First-principles data

We ran HSE06 on Al-site Be in alpha-alumina (R-3c) (charge +2, spin 3/2, about C3 symmetry, nucleus: O with 3 Al at 1.89 to 2.00 Å, with the most spin, mean of 3 alike) and found that its isotropic ¹⁷O hyperfine coupling a is -18.0 MHz, its axial ¹⁷O hyperfine coupling b (A∥ = a + 2b) is -39.5 MHz, its quadrupole coupling eQVzz/h of ¹⁷O is -12.3 MHz, its field-gradient asymmetry η is 0.14, its net spin on the atom (in its Voronoi cell) is 0.781 electrons and its net s spin on the atom (in its PAW sphere) is 0.012 electrons.